Calculated properties

| formula | symmetry | theory | plasma frequency ω_p [eV] | Fermi velocity v_F (rms) [×10⁵ m/s] | bulk resistivity × electron mean free path [×10⁻¹⁶ Ω m²] | minimum plasma energy ħω_p [eV] | maximum plasma frequency [eV] | resistivity × MFP along the best axis [×10⁻¹⁶ Ω m²] |
|---|---|---|---|---|---|---|---|---|
| Y-Mg-Ag compound YMg4Ag | P-62m | DFT (r2SCAN) | 3.62 | 4.28 | 17.9 | 2.98 | 4.64 | 11.2 |
| Ta-Ru-Au compound Ta2RuAu | I4/mmm | DFT (r2SCAN) | 6.11 | 5.86 | 8.24 | 5.84 | 6.24 | 7.92 |
| Mo-Ni compound MoNi | P21/m | DFT (r2SCAN) | 5.58 | 4.16 | 7.54 | 3.99 | 7.14 | 5.35 |
| SrCaLa2Ni | P4/mmm | DFT (r2SCAN) | 2.82 | 3.40 | 22.4 | 2.74 | 2.86 | 21.4 |
| Sn3Sb2Te | Fddd | r²SCAN+rVV10 | 6.62 | 9.87 | 11.9 | 6.43 | 6.73 | 11.7 |
| Ca-Bi compound CaBi2 | I41/amd | r²SCAN+rVV10 | 4.31 | 8.57 | 25.3 | 1.40 | 5.19 | 17.9 |
| Zr-Ru-Al compound ZrRu4Al3 | P4/mmm | DFT (r2SCAN) | 4.91 | 4.22 | 9.35 | 4.85 | 4.95 | 8.59 |
| V-Mn-Ru-Al compound VMnRuAl | P4mm | DFT (r2SCAN) | 3.33 | 2.65 | 15.1 | 1.59 | 3.92 | 11.3 |
| Hf-Fe-Rh compound Hf4FeRh3 | P4/mmm | DFT (r2SCAN) | 4.55 | 4.69 | 11.8 | 1.81 | 5.43 | 8.47 |
| Li3V2F8 | P21/c | r²SCAN+U | 0.36 | 0.48 | 194 | 0.06 | 0.55 | 87.0 |
| Y-Co-Sn compound Y3Co2Sn4 | C2/m | DFT (r2SCAN) | 2.04 | 2.78 | 35.9 | 1.89 | 2.25 | 30.9 |
| Hf-Rh-Zn-Ga compound HfRh4Zn2Ga | P4/mmm | DFT (r2SCAN) | 3.88 | 6.26 | 23.7 | 3.82 | 4.00 | 22.4 |
| YbSeO4 | Cmcm | DFT (r2SCAN) | 0.87 | 0.98 | 142 | 0.75 | 1.03 | 98.7 |
| Y-Ni-Al compound Y2Ni3Al9 | Cmcm | DFT (r2SCAN) | 2.11 | 2.30 | 28.0 | 1.84 | 2.48 | 21.2 |
| Ba3Ag3Al | C2/m | DFT (r2SCAN) | 2.22 | 3.08 | 33.4 | 1.61 | 2.63 | 26.6 |
| La8NiRh2C (lanthanum nickel rhodium carbide) | P2/m | DFT (r2SCAN) | 1.71 | 1.74 | 32.4 | 1.45 | 2.00 | 24.4 |
| La4SnP2 | I-42d | r²SCAN+rVV10 | 1.76 | 2.03 | 34.7 | 1.58 | 2.08 | 27.5 |
| Ba3Pt4In4 | Immm | DFT (r2SCAN) | 3.29 | 5.37 | 25.2 | 2.65 | 3.88 | 17.7 |
| LaMgIrSi2 (lanthanum magnesium iridium silicide) | I-4m2 | DFT (r2SCAN) | 3.25 | 4.49 | 21.9 | 3.16 | 3.43 | 19.6 |
| Ba-Mg-Pt-Sn compound Ba2MgPt2Sn3 | Cm | DFT (r2SCAN) | 3.05 | 5.07 | 29.3 | 2.36 | 3.97 | 17.2 |
| Mg-Hf-Sn compound Mg14HfSn | Amm2 | DFT (r2SCAN) | 4.18 | 5.91 | 17.9 | 3.71 | 4.44 | 16.4 |
| Ta2V3C4 | C2/m | DFT (r2SCAN) | 3.84 | 3.85 | 13.8 | 3.34 | 4.25 | 11.8 |
| La-Pd-Al-Sn compound La2Pd3Al4Sn | P-4m2 | DFT (r2SCAN) | 3.83 | 4.41 | 16.1 | 2.25 | 4.42 | 12.4 |
| Y-Cu-Ag compound Y2CuAg3 | P4mm | DFT (r2SCAN) | 4.22 | 6.04 | 17.8 | 3.47 | 4.55 | 15.4 |